When the recoil ejection of Ag from the surface of pristine silver (111) surface (topmost Ag, 9-fold coordinated to Ag atoms of the surface, recoiling along the outward normal with an initial 3.86 eV, lateral cell area 0.86 nm², 0 K, single MD trajectory) is calculated with r2SCAN molecular dynamics, the displacement of Ag along the outward surface normal after 190.77 fs is 3.54 angstrom and the displacement of Ag along the outward surface normal after 244.77 fs is 4.04 angstrom.